Calculated properties

HSE run on Mo2IrNiGe2 [P-4m2], (001) surface, t_film = 12.6 Å finished: total magnetic moment per atom = 0.28 μ_B/atom
HSE run on FrOsF6 [R-3], (11-20) surface, t_film = 4.0 Å finished: total magnetic moment per atom = 0.38 μ_B/atom
GGA-PBEsol run on RuCo3Ni3 [R3m], (11-20) surface, 6.3 Å film finished: total magnetic moment per atom = 1.02 μ_B/atom
r²SCAN run on UPt3 [P63/mmc], (0001) surface, 7.4 Å film (remark: doubtful: the cell isn't fully relaxed) finished: total magnetic moment per atom = 0.43 μ_B/atom
GGA-PBEsol run on Co2Ni3 [I4/mmm], (110) surface, 6.9 Å film finished: total magnetic moment per atom = 1.10 μ_B/atom
DFT-LDA run on Y2Co2Sn [P2/m] finished: total magnetic moment per atom = 0.27 μ_B/atom
HSE run on Mg4MnPd5 [P4/mmm] (remark: not the ground state) finished: total magnetic moment per atom = 0.48 μ_B/atom
GGA-PBEsol run on IrCoPtAl [P4mm] finished: total magnetic moment per atom = 0.61 μ_B/atom